Compound; Symmetry; Functional; Result
Au2 Ga2 Sr1; No. 129; DFT-r2SCAN; "states at the Fermi level per eV per atom of its element (Sr 4d) 0.49; states at the Fermi level per eV per atom of its element (Au 5d) 0.098; states at the Fermi level per eV per atom of its element (Ga 4s) 0.053; states at the Fermi level per eV per atom of its element (Ga 4p) 0.53"
rock-salt TiC; Fm-3m; DFT-r2SCAN; "states at the Fermi level per eV per atom of its element (Ti 3d) 0.12; states at the Fermi level per eV per atom of its element (C 2p) 0.12"
Cr(SO4)2; C2/m; r2SCAN+U+rVV10; "states at the Fermi level per eV per atom of its element (Cr 3d) 0.81; states at the Fermi level per eV per atom of its element (S 3p) 0.005; states at the Fermi level per eV per atom of its element (O 2p) 0.16"
Bi6 Ca2 Sn1; No. 12; r2SCAN+rVV10; "states at the Fermi level per eV per atom of its element (Ca 3d) 0.26; states at the Fermi level per eV per atom of its element (Sn 5s) 0.097; states at the Fermi level per eV per atom of its element (Sn 5p) 0.27; states at the Fermi level per eV per atom of its element (Bi 6s) 0.024; states at the Fermi level per eV per atom of its element (Bi 6p) 0.40"
Ag4 La3 Zn4; No. 71; DFT-r2SCAN; "states at the Fermi level per eV per atom of its element (La 5d) 1.51; states at the Fermi level per eV per atom of its element (La 4f) 0.16; states at the Fermi level per eV per atom of its element (Ag 4d) 0.051; states at the Fermi level per eV per atom of its element (Zn 3d) 0.011"
Heusler DyPd2Sn; -; DFT-r2SCAN; "states at the Fermi level per eV per atom of its element (Dy 5d) 0.54; states at the Fermi level per eV per atom of its element (Pd 4d) 0.29; states at the Fermi level per eV per atom of its element (Sn 5s) 0.031; states at the Fermi level per eV per atom of its element (Sn 5p) 0.57"
La4 S2 Se1 Si1; No. 10; r2SCAN+rVV10; "states at the Fermi level per eV per atom of its element (La 5d) 0.54; states at the Fermi level per eV per atom of its element (La 4f) 0.099; states at the Fermi level per eV per atom of its element (Si 3p) 0.15; states at the Fermi level per eV per atom of its element (Se 4p) 0.054; states at the Fermi level per eV per atom of its element (S 3p) 0.052"
Cu13CrGe3S16; P-43n; DFT-r2SCAN; "states at the Fermi level per eV per atom of its element (Cu 3d) 0.34; states at the Fermi level per eV per atom of its element (Cr 3d) 0.63; states at the Fermi level per eV per atom of its element (Ge 4s) 0.004; states at the Fermi level per eV per atom of its element (Ge 4p) 0.028; states at the Fermi level per eV per atom of its element (S 3p) 0.28"
ScTa2S6; C2/m; r2SCAN+rVV10; "states at the Fermi level per eV per atom of its element (Sc 3d) 0.31; states at the Fermi level per eV per atom of its element (Ta 5d) 0.96; states at the Fermi level per eV per atom of its element (S 3p) 0.13"
B2 Fe3 Sc1; No. 191; DFT-r2SCAN; "states at the Fermi level per eV per atom of its element (Sc 3d) 0.18; states at the Fermi level per eV per atom of its element (Fe 3d) 0.62; states at the Fermi level per eV per atom of its element (B 2p) 0.13"
Ni7Ga3; C2/m; DFT-r2SCAN; "states at the Fermi level per eV per atom of its element (Ni 3d) 0.59; states at the Fermi level per eV per atom of its element (Ga 4s) 0.039; states at the Fermi level per eV per atom of its element (Ga 4p) 0.14"
Ca8 In2 Ir1; No. 12; DFT-r2SCAN; "states at the Fermi level per eV per atom of its element (Ca 3d) 0.65; states at the Fermi level per eV per atom of its element (Ir 5d) 0.17; states at the Fermi level per eV per atom of its element (In 5s) 0.024; states at the Fermi level per eV per atom of its element (In 5p) 0.90"
Zr3Ni2CuAl3; P-62m; DFT-r2SCAN; "states at the Fermi level per eV per atom of its element (Zr 4d) 0.71; states at the Fermi level per eV per atom of its element (Ni 3d) 0.42; states at the Fermi level per eV per atom of its element (Cu 3d) 0.079; states at the Fermi level per eV per atom of its element (Al 3p) 0.20"
Np2 O6 Pa1; No. 71; r2SCAN+U; "states at the Fermi level per eV per atom of its element (Pa 6d) 0.016; states at the Fermi level per eV per atom of its element (Pa 5f) 0.13; states at the Fermi level per eV per atom of its element (Np 6d) 0.021; states at the Fermi level per eV per atom of its element (Np 5f) 1.04; states at the Fermi level per eV per atom of its element (O 2p) 0.026"
Sr2CaNbO6; C2/m; DFT-r2SCAN; "states at the Fermi level per eV per atom of its element (Sr 4d) 0.068; states at the Fermi level per eV per atom of its element (Ca 3d) 0.048; states at the Fermi level per eV per atom of its element (Nb 4d) 0.011; states at the Fermi level per eV per atom of its element (O 2p) 0.95"
Fe1 Ga2 Y1; No. 65; DFT-r2SCAN; "states at the Fermi level per eV per atom of its element (Y 4d) 0.49; states at the Fermi level per eV per atom of its element (Fe 3d) 0.73; states at the Fermi level per eV per atom of its element (Ga 4s) 0.019; states at the Fermi level per eV per atom of its element (Ga 4p) 0.24"